Computed values

Calculations on Mg3Y3Rh2Zn (P31m) with HISS yield a density of states within about 0.4 eV of the Fermi energy of 0.535 states/eV per atom.
With HISS, we obtain for a (111) slab of NbMo (Fd-3m) (11.1 Å slab) (remark: doubtful) a density of states within about 0.2 eV of the Fermi energy of 0.635 states/eV per atom.
With PET-OMat-S (machine-learned potential), we obtain for Fe2Co3PdPt (Cm) a volume per atom of 12.6 A^3/atom.
With mTASK, we obtain for the (10-10) surface of Mg2Si (P-62m) (18.2 Å film) (remark: doubtful) a vacuum work function of 3.02 eV.